- MgScPd4Sn2 (R-3m), neutral Mg vacancy, 32-atom cell, from the pure elements: SevenNet-l3i5 (machine-learned potential) formation energy 1.59 eV